Computed values

With r²SCAN, we obtain for an O atom (bonded to 1 In and 2 Ga; 3.27 Å from the defect) at an O vacancy (charge 0; the missing O was bonded to 1 In and 2 Ga; nearest metals Ga at 1.5 Å, In at 1.9 Å, Ga at 2.4 Å, Ga at 3.3 Å and Ga at 3.7 Å) in a-InGaZnO (In:Ga:Zn = 2:3:1) (remark: not checked against measurements; a learned potential made the glass; with the core hole its sign may differ) an initial-state O 1s binding-energy shift (relative to its element's mean in the defect-free film) of 0.24 eV and an initial-state O 1s binding-energy shift (relative to the same atom without the defect) of -0.12 eV.

Calculations on an O atom (bonded to 3 In and 1 Zn; 4.00 Å from the defect) at two interstitial H from a split H2 (charge 0; as one H on metal and a hydroxyl; the metals nearest to either H are Zn at 1.7 Å, In at 2.1 Å, In at 2.6 Å, In at 2.8 Å and In at 2.9 Å) in amorphous indium zinc oxide with an atomic In:Zn ratio of 2:1 with r²SCAN (remark: not checked against measurements; a learned potential made the glass; with the core hole its sign may differ) yield an initial-state O 1s binding-energy shift (relative to its element's mean in the defect-free film) of 0.81 eV and an initial-state O 1s binding-energy shift (relative to the same atom without the defect) of 0.02 eV.

With r²SCAN, we obtain for an O atom (bonded to 3 Ga; 2.73 Å from the defect) at an O vacancy (charge +2; the missing O was bonded to 2 Ga and 1 Zn; nearest metals Ga at 1.9 Å, Zn at 2.1 Å, Ga at 2.6 Å, Ga at 3.4 Å and Ga at 3.4 Å) in a-InGaZnO (In:Ga:Zn = 1:4:1) (remark: not checked against measurements; a learned potential made the glass; includes a lasting rearrangement of the glass; without the cell's charged background, about 0.2 eV higher per unit of positive charge; with the core hole its sign may differ) an initial-state O 1s binding-energy shift (relative to its element's mean in the defect-free film) of 0.17 eV and an initial-state O 1s binding-energy shift (relative to the same atom without the defect) of 0.04 eV.

With r²SCAN, we obtain for an O atom (neighbours Ga at 1.82 Å (which has 4 O), Zn at 1.89 Å (3 O), Ga at 1.89 Å (4 O); 2.89 Å from the defect) at an O vacancy (charge +2; the missing O was bonded to 2 Ga and 2 Zn; nearest metals Ga at 1.9 Å, Zn at 2.2 Å, Zn at 2.3 Å, Ga at 3.3 Å and Zn at 3.6 Å) in amorphous gallium zinc oxide with an atomic Ga:Zn ratio of 1:1 (remark: not checked against measurements; a learned potential made the glass; includes a lasting rearrangement of the glass; without the cell's charged background, about 0.2 eV higher per unit of positive charge; with the core hole its sign may differ) an initial-state O 1s binding-energy shift (relative to its element's mean in the defect-free film) of 0.39 eV and an initial-state O 1s binding-energy shift (relative to the same atom without the defect) of 0.85 eV.